Calculated properties

At the HSE06 on r²SCAN geometries level, an O atom (bonded to 2 Ga and 1 Zn at 1.84 to 1.95 Å) in InGaZnO4 (amorphous, quench rate = 270 K/ps) (quenched, defect-free, sample ID 1) (remark: such values missed their lab check; a learned potential made the glass) shows a quadrupole coupling C_Q of ¹⁷O of 4.33 MHz. According to ωB97M-V//ωB97X-D3(BJ), the gas-phase dissociative electron attachment e⁻ + GaMe2(SMe) → GaMe(SMe)⁻ + CH3 (remark: not checked against measurements) has a thermochemical threshold energy at 0 K of 1.55 eV. According to hybrid DFT (HSE06), a vacant In site (Va(In)) in InP (charge 0, spin 1/2, about Cs symmetry, nucleus: In with 4 P at 2.55 to 2.56 Å, 4.33 Å from the atom with the most spin) (remark: a lower, rearranged state exists; the state is in doubt; the isotropic part lacks core polarization) has a principal ¹¹⁵In hyperfine value (smallest in size) of 140 MHz, a principal ¹¹⁵In hyperfine value (middle in size) of 142 MHz and a principal ¹¹⁵In hyperfine value (largest in size) of 159 MHz. At the HSE06 on r²SCAN geometries level, a Ga atom (bonded to 4 O; 3.33 Å from the defect) at interstitial H (charge -1; as a hydroxyl; nearest metals Ga at 2.3 Å, Ga at 2.4 Å, Ga at 2.4 Å, Ga at 2.9 Å and Ga at 3.0 Å) in amorphous Ga-Zn oxide (Ga:Zn = 5:1) (remark: such values missed their lab check; a learned potential made the glass; metals trap two of the electrons, and in HSE06 such forms are almost never as stable as charge +1) shows a quadrupole coupling C_Q of ⁷¹Ga of 18.1 MHz.